Computed values

Q: What does HSE06 give for ordered Rb1.5Na0.5AuAs (space group Pm)?
A: The ΔH_f is -0.50 eV per atom.